| crystal | functional | remark | 0 K thermochemical threshold energy [eV] |
|---|---|---|---|
| gas-phase negative ion formation via e⁻ + MoBr(CO) → Mo(CO)⁻ + Br | B2GP-PLYP-D3(BJ)//ωB97X-D3(BJ) | not checked against measurements; a ground state's spin is unsure | 3.55 |
| gas-phase dissociative electron attachment e⁻ + Ta(NtBu)(NEt2) → Ta(NtBu)⁻ + NEt2 | ωB97M-V//ωB97X-D3(BJ) | not checked against measurements | 3.26 |
| gas-phase dissociative electron attachment e⁻ + SiH2(NsBu2) → SiH2 + NsBu2⁻ | B2GP-PLYP-D3(BJ)//ωB97X-D3(BJ) | not checked against measurements | 2.15 |
| the gas-phase dissociative ionization e⁻ + MoO2 → MoO⁺ + O + 2 e⁻ | ωB97M-V//ωB97X-D3(BJ) | not checked against measurements; a ground state's spin is unsure | 13.79 |